When L10 MnAl is calculated with PBEsol (remark: without LO-TO splitting), the highest optical phonon frequency at Γ is 343 cm⁻¹.

When BAl$_2$N$_3$ [Cmc2$_1$, No. 36] is calculated with r2SCAN, the cell volume per atom is 8.7 Å³/atom.